First-principles data

## unsupported (101) nanosheet comprising 7 cationic layers of orthorhombic Pca21-HfO₂, polar axis along c, clean surfaces
HSE06 on r2SCAN+rVV10 geometries results
remark: not checked against measurements; it may have no barrier to the lower form; only metastable; the k-mesh can miss a band edge
ionisation potential at the positive polar surface: 5.04 eV
ionisation potential at the negatively polarised face: 7.47 eV
electron affinity χ of the positively poled surface: 1.68 eV
electron affinity of the negative polar surface: 4.10 eV
calculated energy gap (counting any surface states): 3.36 eV